HSE run on barium zinc silver nitride (Ba2ZnAgN) (P4/mmm) finished: E_f = -0.17 eV per atom
vdW-DF-cx run on LaSi3Ge2 (Imm2) (remark: doubtful: it includes the strain energy of another functional's geometry) finished: E_f = -0.27 eV per atom
BEEF-vdW run on calcium tin selenide (CaSnSe2) (R-3m) finished: E_f = -1.23 eV per atom
rev-vdW-DF2 run on cesium indium iodide (Cs3In2I5) (C2/m) (remark: doubtful: it includes the strain energy of another functional's geometry) finished: E_f = -1.35 eV per atom
TM run on Rb4SSe (P4/mmm) finished: E_f = -1.09 eV per atom
GGA-PBEsol run on NiLuZn (P-62m) finished: E_f = -0.31 eV per atom
WC run on intermetallic BaSr2Zn (P4mm) (remark: doubtful: it includes the strain energy of another functional's geometry) finished: E_f = -0.07 eV per atom
SevenNet-l3i5 (machine-learned potential) run on V2WTi2 (R-3m) finished: E_f = -0.10 eV per atom
r²SCAN run on scandium gallium aluminum nitride (Sc3GaAl2N6) (P3m1) finished: E_f = -1.51 eV per atom
HSE run on Au4Cd2Sn3BiSb2 (I-42m) finished: E_f = -0.07 eV per atom
HSE run on tin zinc oxide (Sn2ZnO3) (P21/m) finished: E_f = -1.15 eV per atom
LDA run on intermetallic Ca2Ru (Fm-3m) finished: E_f = 0.43 eV per atom
r²SCAN run on potassium barium antimonide (KBaSb) (P63/mmc) finished: E_f = -1.02 eV per atom
GGA-PBEsol run on strontium magnesium copper germanide (SrMgCu2Ge2) (P-3m1) finished: E_f = -0.37 eV per atom
HSE run on intermetallic Ta6AlGa (Pm-3) (remark: doubtful: it includes the strain energy of another functional's geometry) finished: E_f = -0.15 eV per atom
LDA run on NiCuZnAl (F-43m) finished: E_f = -0.35 eV per atom